Calculated properties

Task: estimate the PBEsol result for the (11-20) surface of Ti2PtAgAl2 [P-6m2, no. 187] (slab thickness = 6.6 Å).
Answer: work function 4.7 eV

Q: What does HISS+SOC give for the (010) surface of CaLa2HfO6 [P21/c] (9.0 Å film)?
A: The calculated smallest direct gap is 5.162 eV.

Task: estimate the HSE06 result for the point defect F(N) in anti-NiAs-type NbN (12.5% F-doped).
Answer: density of states within about 0.4 eV of the Fermi level 0.246 states/eV per atom

Q: What does r2SCAN give for the (111) surface of Y6In2N [Fm-3m, no. 225] (slab thickness = 5.5 Å)?
A: The density of states within about 0.2 eV of the Fermi level is 1.230 states/eV per atom.

Task: estimate the EV93 result for the point defect Sb(S) (q = 0) (2-fold site) in AuSbS2 [P-1, no. 2] (32 atoms per supercell).
Answer: calculated widest gap near the Fermi level 0.241 eV and calculated gap between filled and empty levels 0.000 eV

Task: estimate the r2SCAN+D3(BJ) result for the point defect Al(Ti) in TiSnS2Se2 [P-3m1, no. 164] (site fraction 1/4).
Answer: lattice constant a 3.647 Å, lattice constant c 11.63 Å, mean distance from the doped site to its 6 nearest neighbours 2.456 Å and change in volume per atom -1.810 %

Task: estimate the r2SCAN result for a neutral Au-on-Yb antisite (4-fold site) in Yb5Au3 [I4/mcm] (32-atom cell) (remark: doubtful).
Answer: density of states within about 0.4 eV of the Fermi level 6.238 states/eV per atom

Task: estimate the r2SCAN+rVV10 result for AuTlBr4 [C2/m].
Answer: formation energy -0.7 eV per atom

Task: estimate the r2SCAN result for Li2PtO3 [C2/m, no. 12].
Answer: shortest distance between two atoms 2.026 Å

Q: What does PBEsol give for SrCuSb [P63/mmc, no. 194]?
A: The volume is 25 Å³ per atom.

Task: estimate the HSE06 result for the point defect B(Ge) (site 1 of 6) in SnGe11 [P-4m2, no. 115] (site fraction 1/44).
Answer: calculated widest gap near the Fermi level 0.420 eV and calculated gap between filled and empty levels 0.000 eV

Task: estimate the HSE06 result for the point defect Sn(Al) (next to 4 N) in Al5N4As [Cm, no. 8] (site fraction 1/15).
Answer: substitution energy 4.5 eV

Task: estimate the MS0 result for Cr4AgZnTe8 [F-43m, no. 216] (remark: doubtful: it includes the strain energy of another functional's geometry).
Answer: formation energy -0.4 eV per atom

Task: estimate the PBEsol result for PtPd4 [I4/m, no. 87].
Answer: density of states within about 0.2 eV of the Fermi level 2.023 states/eV per atom

Q: What does vdW-DF3-opt1 give for the point defect Ni(Si) (site 2 of 3) in orthorhombic BaSi2 (site fraction 1/16)?
A: The calculated gap between filled and empty levels is 0.000 eV.

Task: estimate the r2SCAN+SOC result for the point defect Zr(Sc) in ScPdIn5 [P4/mmm, no. 123] (site fraction 1/4) (remark: doubtful: it includes the strain energy of another functional's geometry).
Answer: substitution energy 0.5 eV

Q: What does r2SCAN give for a (101) film of Ti3TaMn2 (≈11-Å-thick layer with the outermost Mn substituted by Re, indices in the ordered crystal's lattice basis)?
A: The density of states within about 0.2 eV of the Fermi level is 0.822 states/eV per atom.

Q: What does HSE06 give for Rb2TlFeO4 [I-4, no. 82] (remark: not the ground state)?
A: The largest spin moment on one atom is 4.077 μB.

Task: estimate the r2SCAN-L result for the (11-20) surface of IrAg2CuAl4 [P3m1, no. 156] (slab thickness = 10.5 Å).
Answer: calculated band gap 0.0 eV

Task: estimate the r2SCAN result for the (100) surface of Nb6WPd [I4/mmm, no. 139] (slab thickness = 11.4 Å).
Answer: density of states within about 0.2 eV of the Fermi level 0.994 states/eV per atom

Q: What does PBEsol give for La2YSb2 [P4/mbm, no. 127] (remark: without LO-TO splitting)?
A: The highest zone-center phonon frequency is 158 cm⁻¹.

Q: What does r2SCAN+SOC give for the point defect As(Ru) in Ca2Ru2O7 [I41/amd, no. 141] (site fraction 1/8)?
A: The density of states within about 0.4 eV of the Fermi level is 0.664 states/eV per atom.

Task: estimate the r2SCAN result for the (100) surface of Ga5Al7 [C2/m, no. 12] (slab thickness = 19.7 Å).
Answer: work function 4.3 eV

Task: estimate the r2SCAN-L result for the point defect Mg(i) (q = 0) in BaMg9Al3 [P-1, no. 2] (26 atoms per supercell, pure elements as reference) (remark: doubtful: it includes the strain energy of another functional's geometry).
Answer: formation energy 1.3 eV

Q: What does rVV10 give for Au substituting for Pt (9-fold site) in HfPtAl [P-62c] (1 in 12) (remark: doubtful: it includes the strain energy of another functional's geometry)?
A: The substitution energy is 1.4 eV.

Q: What does LDA give for TiPtTe4 [P-3m1]?
A: The density of states within about 0.4 eV of the Fermi level is 0.546 states/eV per atom.

Q: What does r2SCAN+rVV10 give for the (110) surface of CoPt2Ni [Pmm2] (6.5 Å film)?
A: The calculated band gap is 0.0 eV.

Task: estimate the r2SCAN+SOC result for the (110) surface of Pb5SSe2Te2 [I4mm, no. 107] (slab thickness = 8.8 Å) (remark: doubtful: it includes the strain energy of another functional's geometry).
Answer: surface energy 0.2 J/m²

Q: What does WC give for Ga2Al3P5 [Cm, no. 8]?
A: The onset of strong absorption (10 per μm) is 2.923 eV, the reflectance at 589 nm is 31.64 %, the refractive index at 589 nm is 3.571, the extinction coefficient at 589 nm is 0.009, the refractive index at 193 nm is 1.196 and the extinction coefficient at 193 nm is 2.754.

Q: What does r2SCAN+SOC give for the (101) surface of Ca5Zn4Ga [P4/mmm, no. 123] (slab thickness = 14.2 Å) (remark: doubtful: it includes the strain energy of another functional's geometry)?
A: The surface energy is 0.9 J/m².

Q: What does r2SCAN+rVV10 give for the (101) surface of NbNi [P4/mmm] (13.2 Å film)?
A: The calculated band gap is 0.0 eV.

Task: estimate the PBEsol result for CoNi3Al4 [Pmmm, no. 47].
Answer: lattice constant a 2.824 Å, lattice constant b 4.053 Å and lattice constant c 8.119 Å